{"formula": "V5Pt", "sg": "Cmmm", "xc": "optB88-vdW", "density of states within about 0.2 eV of the Fermi level [states/eV per atom]": 0.775}
{"formula": "GdPt5Al2", "sg": "I4/mmm", "xc": "HSE06", "transverse speed of sound in a polycrystal [km/s]": 2.182, "elastic Debye temperature [K]": 289.6}
{"formula": "InGa3SbAs3", "sg": "Pm", "xc": "optB88-vdW", "remark": "doubtful: it includes the strain energy of another functional's geometry", "formation energy [eV per atom]": -0.22}
{"formula": "BeHgMg2Se4", "sg": "R3m", "xc": "PBEsol", "elastic constant C13 [GPa]": 38.49, "elastic constant C33 [GPa]": 105.7, "elastic constant C44 [GPa]": 12.20, "Poisson's ratio (Hill average)": 0.363, "longitudinal speed of sound in a polycrystal [km/s]": 3.867, "transverse speed of sound in a polycrystal [km/s]": 1.793}